First-principles data

Zr<sub>5</sub>O<sub>2</sub> (space group C2/c) | r2SCAN meta-GGA | ħω_p (r²SCAN) 1.99 eV | electrical resistivity of a square nanowire 8 nm wide at 300 K (r2SCAN) 113.8 μΩ-cm | electrical resistivity due to phonon scattering at 77 K, calculated with Ziman's formula and the r2SCAN functional 10.76 μΩ-cm | Drude relaxation time at 300 K (r2SCAN) 15.5 fs | temperature coefficient of resistivity (TCR) due to electron-phonon scattering at 300 K, calculated with r2SCAN 0.378 % per K | resistivity anisotropy ρ<sub>max</sub>/ρ<sub>min</sub> (r2SCAN) 1.77
SrPtIn (space group Pnma) | the bands' velocities (r2SCAN, with PBEsol's spin-orbit correction) | ħω_p (r²SCAN) 3.54 eV
RuSn<sub>2</sub> (space group I4/mcm) | the bands' velocities (r2SCAN, with PBEsol's spin-orbit correction) | ħω_p (r²SCAN) 5.37 eV
Y5Ge4 (space group Cmce) | r2SCAN meta-GGA | ħω_p (r²SCAN) 2.23 eV | electrical resistivity of a square nanowire 8 nm wide at 300 K (r2SCAN) 98.4 μΩ-cm | electrical resistivity due to phonon scattering at 77 K, calculated with Ziman's formula and the r2SCAN functional 20.01 μΩ-cm | Drude relaxation time at 300 K (r2SCAN) 9.0 fs | temperature coefficient of resistivity (TCR) due to electron-phonon scattering at 300 K, calculated with r2SCAN 0.352 % per K | electrical resistivity anisotropy ratio (max/min) 14.37
Ti<sub>4</sub>ZnN<sub>2</sub> (space group Cmcm) | r2SCAN meta-GGA | ħω_p (r²SCAN) 3.05 eV | electrical resistivity of a square nanowire 8 nm wide at 300 K (r2SCAN) 28.1 μΩ-cm | electrical resistivity due to phonon scattering at 77 K, calculated with Ziman's formula and the r2SCAN functional 2.44 μΩ-cm | Drude relaxation time at 300 K (r2SCAN) 17.6 fs | temperature coefficient of resistivity (TCR) due to electron-phonon scattering at 300 K, calculated with r2SCAN 0.425 % per K | electrical resistivity anisotropy ratio (max/min) 3.35
Hf2PbC (space group P63/mmc) | r2SCAN meta-GGA | ħω_p (r²SCAN) 5.37 eV | electrical resistivity of a square nanowire 8 nm wide at 300 K (r2SCAN) 21.1 μΩ-cm | electrical resistivity due to phonon scattering at 77 K, calculated with Ziman's formula and the r2SCAN functional 2.95 μΩ-cm | Drude relaxation time at 300 K (r2SCAN) 10.2 fs | temperature coefficient of resistivity (TCR) due to electron-phonon scattering at 300 K, calculated with r2SCAN 0.372 % per K | resistivity anisotropy ρ<sub>max</sub>/ρ<sub>min</sub> (r2SCAN) 4.20
Sc<sub>3</sub>MgAu<sub>4</sub> (space group Im-3m), spin-orbit: if heavy | the bands' velocities (r2SCAN, with PBEsol's spin-orbit correction) | ħω_p (r²SCAN) 5.61 eV
Zr<sub>5</sub>NbC<sub>6</sub> (space group C2/m) | r2SCAN meta-GGA | ħω_p (r²SCAN) 4.36 eV | electrical resistivity of a square nanowire 8 nm wide at 300 K (r2SCAN) 44.0 μΩ-cm | electrical resistivity due to phonon scattering at 77 K, calculated with Ziman's formula and the r2SCAN functional 1.47 μΩ-cm | Drude transport lifetime τ<sub>tr</sub> at T = 300 K 12.7 fs | temperature coefficient of resistivity (TCR) due to electron-phonon scattering at 300 K, calculated with r2SCAN 0.482 % per K | resistivity anisotropy ρ<sub>max</sub>/ρ<sub>min</sub> (r2SCAN) 1.09
HfNbC<sub>2</sub> (space group R-3m) | r2SCAN meta-GGA | ħω_p (r²SCAN) 5.86 eV | electrical resistivity of a square nanowire 8 nm wide at 300 K (r2SCAN) 34.6 μΩ-cm | electrical resistivity due to phonon scattering at 77 K, calculated with Ziman's formula and the r2SCAN functional 2.21 μΩ-cm | Drude relaxation time at 300 K (r2SCAN) 6.6 fs | temperature coefficient of resistivity (TCR) due to electron-phonon scattering at 300 K, calculated with r2SCAN 0.444 % per K | resistivity anisotropy ρ<sub>max</sub>/ρ<sub>min</sub> (r2SCAN) 1.14
V<sub>3</sub>WAl<sub>2</sub>C<sub>2</sub> (space group P3m1) | r2SCAN meta-GGA | ħω_p (r²SCAN) 4.05 eV | electrical resistivity of a square nanowire 8 nm wide at 300 K (r2SCAN) 23.0 μΩ-cm | electrical resistivity due to phonon scattering at 77 K, calculated with Ziman's formula and the r2SCAN functional 1.65 μΩ-cm | Drude relaxation time at 300 K (r2SCAN) 14.8 fs | relative temperature coefficient of the electron-phonon resistivity, d(ln ρ)/dT, at 300 K 0.442 % per K | resistivity anisotropy ρ<sub>max</sub>/ρ<sub>min</sub> (r2SCAN) 5.27
IrAuIn<sub>4</sub> (space group P4/mmm) | the bands' velocities (r2SCAN, with PBEsol's spin-orbit correction) | ħω_p (r²SCAN) 6.23 eV
Ir<sub>4</sub>Cu<sub>2</sub>B<sub>3</sub> (space group Amm2) | the bands' velocities (r2SCAN, with PBEsol's spin-orbit correction) | ħω_p (r²SCAN) 5.03 eV
NaCl-type YSb | the bands' velocities (r2SCAN, with PBEsol's spin-orbit correction) | ħω_p (r²SCAN) 2.05 eV
Cu<sub>4</sub>Se<sub>5</sub>S (space group Pmmn) | r2SCAN meta-GGA | ħω_p (r²SCAN) 3.08 eV | electrical resistivity of a square nanowire 8 nm wide at 300 K (r2SCAN) 79.8 μΩ-cm | electrical resistivity due to phonon scattering at 77 K, calculated with Ziman's formula and the r2SCAN functional 17.39 μΩ-cm | Drude transport lifetime τ<sub>tr</sub> at T = 300 K 5.96 fs | temperature coefficient of resistivity (TCR) due to electron-phonon scattering at 300 K, calculated with r2SCAN 0.348 % per K | resistivity anisotropy ρ<sub>max</sub>/ρ<sub>min</sub> (r2SCAN) 1.54
Zr<sub>3</sub>ZnN (space group Cmcm) | r2SCAN meta-GGA | ħω_p (r²SCAN) 3.29 eV | electrical resistivity of a square nanowire 8 nm wide at 300 K (r2SCAN) 35.7 μΩ-cm | electrical resistivity due to phonon scattering at 77 K, calculated with Ziman's formula and the r2SCAN functional 8.34 μΩ-cm | Drude relaxation time at 300 K (r2SCAN) 7.9 fs | temperature coefficient of resistivity (TCR) due to electron-phonon scattering at 300 K, calculated with r2SCAN 0.374 % per K | resistivity anisotropy ρ<sub>max</sub>/ρ<sub>min</sub> (r2SCAN) 5.75
PtAg<sub>2</sub> (space group Immm), spin-orbit: if heavy | the bands' velocities (r2SCAN, with PBEsol's spin-orbit correction) | ħω_p (r²SCAN) 5.73 eV